Task: estimate the r2SCAN result for potassium indium scandium sulfide (K2InScS4) in P-3m1.
Answer: computed band-gap energy 2.4 eV

Q: What does HSE06 give for Li4TeS3 in P1?
A: The computed band-gap energy is 2.3 eV.

Q: What does optB88-vdW give for Pb6S5Se in C2/m?
A: The computed band-gap energy is 0.5 eV.

Q: What does HSE06 give for intermetallic Mg5CdZn4Sn2 in I4/mmm (+2.4% biaxial strain in the (001) plane, other dimensions held)?
A: The computed band-gap energy is 0.0 eV.

Task: estimate the vdW-DF3-opt1 result for intermetallic Hf5Ru3 in P4/mmm.
Answer: computed band-gap energy 0.0 eV

Task: estimate the N12 result for intermetallic Au3ZnGa2 in P4/mmm (remark: doubtful: it relaxed to a cell whose proportions differ from the given one's by over 8%).
Answer: computed band-gap energy 0.0 eV

Q: What does HSE06 give for intermetallic TaNbRu4Ni2 in I4/mmm?
A: The computed band-gap energy is 0.0 eV.

Q: What does PBEsol give for ordered Ga0.25In0.75N in R-3m?
A: The computed band-gap energy is 0.4 eV.

Q: What does PBEsol give for BaPdSiGe2 in I4mm (+3% biaxial strain in the (100) plane, other dimensions held)?
A: The computed band-gap energy is 0.0 eV.

Q: What does LDA give for palladium zinc phosphide (Pd5ZnP) in P4/mmm?
A: The computed band-gap energy is 0.0 eV.

Q: What does WC give for MgGeAsP in I212121?
A: The computed band-gap energy is 1.2 eV.

Task: estimate the LDA result for scandium indium aluminum nitride (Sc3In2AlN6) in P-3m1.
Answer: computed band-gap energy 1.4 eV

Task: estimate the HISS result for yttrium indium scandium oxide (Y2InSc3O6) in C2/m.
Answer: computed band-gap energy 0.0 eV

Q: What does HSEsol give for LaYPtPd in Amm2?
A: The computed band-gap energy is 0.0 eV.

Q: What does PBEsol give for ordered PbSi0.5Ge1.5 in Cm (at 4 GPa)?
A: The computed band-gap energy is 0.0 eV.

Task: estimate the PBEsol result for hafnium vanadium boride (HfVB4) in Pmma (2 + 2 superlattice).
Answer: computed band-gap energy 0.0 eV

Task: estimate the PBEsol result for ZnAl2GeO6 in R3 (on the lattice of ZnAl2SnO6).
Answer: computed band-gap energy 2.9 eV

Q: What does M05-2X give for sodium silver fluoride (NaAgF6) in R-3 (+1% uniaxial strain along [1-100])?
A: The computed band-gap energy is 7.3 eV.

Task: estimate the GW (G0W0 from r²SCAN) result for GaAl3BAs5 in R3m (on the lattice of InAl3BAs5).
Answer: computed band-gap energy 0.9 eV

Task: estimate the LDA result for RbLi2BiBr5Cl in P1.
Answer: computed band-gap energy 3.3 eV

Q: What does r2SCAN give for ordered In0.25Al0.75P in I4/mmm (on the lattice of InAl3As4)?
A: The computed band-gap energy is 0.0 eV.

Task: estimate the HSE06 result for Ga5Al3N7Sb in P3m1.
Answer: computed band-gap energy 0.0 eV

Task: estimate the rVV10 result for lithium titanium iodide (Li2TiI6) in R-3 (on the lattice of Li2HfI6).
Answer: computed band-gap energy 0.7 eV

Q: What does HSE06+D3(BJ) give for ZrSn2S3Se3 in P3m1 (+1.5% uniaxial strain along [11-20])?
A: The computed band-gap energy is 1.2 eV.